Calculated properties

B19 TiAu, external pressure of 7.5 GPa / PBEsol+DMFT / largest long-lived d-shell local moment in the paramagnetic state 0.440 μ_B / maximum equal-time d-shell moment 1.713 μ_B / quasiparticle mass enhancement 1/Z 1.461
LaAgZn2 (Fm-3m, No. 225) / N12-SX / average DOS within approximately ±0.2 eV of the Fermi level 0.321 states/eV per atom / average Fermi velocity 5.537 10⁵ m/s
Nb3Co3Pt2 (Pmm2, No. 25), in the Mo3Co3Pt2 lattice / HSE06 / magnetization M 0.73 μ_B/atom
FeBi2PbO6 (R3, No. 146), R3 ordered phase, 100% dissimilar pairs / PET-OMat-S (machine-learned potential) / volume per atom 15.0 Å³/atom